Computed values

At the PBE level, Ta_Sn in ordered Sn0.25Si0.25Ge0.5 in P3m1 (1/9 substitution) shows a density of states within about 0.4 eV of the Fermi energy of 0.182 states/eV per atom.